DFT results

We ran RPBE//r2SCAN+rVV10 on the reaction Hf* + 4 F* + 3 Al(CH3)3(g) → Hf vacancy + HfF(CH3)3(g) + 3 AlF(CH3)2(g) at a top Hf atom (originally bonded to 6 F) on HfF4(-111) surface (A = 1.78 nm² per surface cell) (remark: r2SCAN+rVV10 missed its lab check on which materials etch) and found that its overall reaction energy per atom removed is 1.99 eV. We ran rev-vdW-DF2 on an ordered monolayer of the amine C8H19N (R-NH2 → RNH2*, R = octyl) on bare Ir(111) substrate (molecular coverage 3.93 nm⁻², 1 per periodic cell) (remark: not checked against measurements; a thicker slab probably binds a little more strongly) and found that its per-molecule reaction energy ΔE_r (from the uncoated surface and gaseous reactant, ΔE_r < 0 favorable) is -1.79 eV and its reaction energy per unit area relative to the uncoated surface and gas-phase molecules (negative = favorable) is -7.0 eV/nm². When the recoil ejection of Ni from the surface of clean (111) surface of nickel (topmost Ni atom kicked along the outward surface normal, bonded by 9 Ni-Ni bonds, 0.62 nm² supercell, T = 0 K) is calculated with PBEsol on r2SCAN geometries (remark: the same calculation in r2SCAN missed its lab check on differences between elements' cohesive energies), the energy to remove a neutral Ni atom to infinity without relaxation is 6.76 eV. When diffusion of the pair of substitutional Ni and a vacancy on Si sites along the (131) twin boundary in C54 TiSi2 (a, b, c in order of increasing length) is calculated with PBEsol (remark: not checked against measurements), the segregation energy relative to the same defect in bulk TiSi2 (negative = favourable) is -2.02 eV. We ran PBEsol on HSE06 geometries on Mg at a substitutional site paired with a H interstitial in diamond (carbon) (Q = 0, S = 1/2, point group ~Cs) and found that its total spin population on the C atoms is 0.93 electrons, its total spin population on the H atoms is 0.01 electrons and its total spin population on the Mg atoms is 0.05 electrons. When the band of the N-C stretch of CH2 bonded to C and N (mixed with the C-C stretch of CH3 bonded to C; rock of CH3 bonded to C; 2 modes per cell) at the reacting site after the step O-H* + Hf(NEtMe)4 → O-Hf(NEtMe)3* + HNEtMe on fully passivated Ge(100)-2×1 with one OH on each dimer atom along one side of the row and one H on each along the other (A_cell = 1.3 nm²) is calculated with rev-vdW-DF2 (remark: the product may have lower forms), the mean bond length ⟨r⟩ of the stretching bonds is 1.463 Å. We ran RPBE ΔSCF on r2SCAN+rVV10 geometries on a surface Ti atom (bonded to 5 N, and to C of the adsorbate; 0.1 Å above the adsorbate-free surface's top heavy atom) beside the adsorbed product of the step ZnEt2 → ZnEt* + Et* on pristine TiN (100) facet (adsorbed at an areal density of 0.86/nm²) (remark: its lab check passed, but had no case like this; its calibration, in a metal, may not carry over; the product may have lower forms) and found that its E_B(Ti 2p3/2) (E_F = 0, calibrated to one experimental line) is 455.02 eV. When Sn on Zn's site near the interface of amorphous Al2O3 on amorphous InGaZn4O7 (0.3 Å into the amorphous Al2O3 from interface 2, at a site bonded to 3 O) is calculated with HISS (remark: one site in one model; a metastable level in HSE06; the same calculation in HSE06 missed its lab check), the trap energy E_T − E_V for the +2/+1 transition, with respect to the a-InGaZn4O7 valence band is 2.68 eV and the trap energy E_T − E_V for the +1/0 transition, with respect to the a-InGaZn4O7 valence band is 2.18 eV.